DFT results

Within transition-state theory on rev-vdW-DF2//r2SCAN+rVV10 (no better than guessing on published processes), the initial uptake of tetraisopropoxohafnium with no inhibitor on H-passivated Si(100)-2×1 surface (one H per dimer atom) relative to amorphous SiO₂ with 4.1 OH groups per nm² (precursor supplied at 10 Pa) (remark: this method missed its lab check on sticking probabilities; first steps on ideal surfaces, not a film's selectivity; one patch of a glass that a learned potential made; the slab has a lower form; this approach missed its lab check on selectivity) is found to have a log10 of the uptake rate on H-terminated Si over that on SiO2 (250 °C) of -10.9 and a log10 of the uptake rate on H-terminated Si over that on SiO2 (350 °C) of -10.1.